Simulation summary

tetragonal K2TlInSe4 (I-4, no. 82) was studied in r2SCAN+rVV10, where its formation enthalpy equals -0.90 eV/atom.

cubic InV4Te8 (F-43m, no. 216) was studied in r2SCAN+SOC, where its total spin magnetisation (μ₀M_spin) equals 0.23 T.

Within r²SCAN, monoclinic AgTeO4 (C2/c, no. 15) is found to have a ΔE to next VB (same spin) of 0.01 eV.

tetragonal Mg2ZnGa (P4/mmm, no. 123) was studied in r²SCAN, where its lightness (L*) equals 90, its CIELAB a* (+ red, − green) equals 14, its yellowness (b*) equals 6 and its colour coordinate C* (CIELAB) equals 15.

Within r²SCAN, tetragonal ScZr2Rh (P4mm, no. 99) is found to have a mean atoms-in-molecules (AIM) basin volume for Sc of 12.6 Å³, a mean atoms-in-molecules (AIM) basin volume for Zr of 21.8 Å³ and a mean atoms-in-molecules (AIM) basin volume for Rh of 25.4 Å³.

Rb2NbCl6 (Fm-3m) was studied in r2SCAN+rVV10, where its effective density of states at the valence band edge at 300 K equals 6.1e+20 cm^-3, its ΔE to next VB (same spin) equals 2.40 eV and its energy spacing ΔE between the α- and β-spin valence-band tops equals 2.44 eV.

Within r2SCAN+rVV10, monoclinic Na3Nd2SmTe6 (C2/m, no. 12) is found to have a VB1–VB2 splitting of 0.00 eV.

NiTiTeO6 (P-31c) was studied in r2SCAN+U, where its average QTAIM charge of Ni equals 1.45 e, its average QTAIM charge of Ti equals 2.39 e, its average QTAIM charge of Te equals 3.43 e and its average QTAIM charge of O equals -1.21 e.